DFT results

AuBa6As (P-31c) was studied in DFT (r2SCAN), where its magnetic moment on the gold atom equals -0.08 μ_B. Within DFT (r2SCAN), Zn2EuPN4 (I-42m) is found to have a magnetic moment on the nitrogen atom of -0.08 μ_B. Ni2Pd9Zn (P4/mmm) was studied in DFT (r2SCAN), where its magnetic moment on the nickel atom equals 1.15 μ_B. Within DFT (r2SCAN), FeKIO6 (P312) is found to have a magnetic moment on the iron atom of 1.67 μ_B. Within r2SCAN+U, IrCuPbO5 (C2/m) is found to have a magnetic moment on the copper atom of 0.59 μ_B. Within r2SCAN+rVV10, Pu2HCl8 (P-1) is found to have a magnetic moment on the plutonium atom of 4.31 μ_B. MoSnSr2O6 (P21/c) was studied in DFT (r2SCAN), where its magnetic moment on the molybdenum atom equals 1.06 μ_B. Within DFT (r2SCAN), Ti12NiIn3 (P4/mmm) is found to have a magnetic moment on the nickel atom of 0.47 μ_B. Within r2SCAN+rVV10, Pu3URb4S8 (R-3m) is found to have a magnetic moment on the uranium atom of 2.43 μ_B and a magnetic moment on the plutonium atom of 4.81 μ_B. Zr2PuF11 (Ibam) was studied in DFT (r2SCAN), where its magnetic moment on the plutonium atom equals 4.46 μ_B. RhCuCaO4 (C2/c) was studied in r2SCAN+U, where its magnetic moment on the copper atom equals 0.64 μ_B and its magnetic moment on the rhodium atom equals 0.50 μ_B. Within r2SCAN+rVV10, FrUS2 (P63/mmc) is found to have a magnetic moment on the uranium atom of 2.55 μ_B.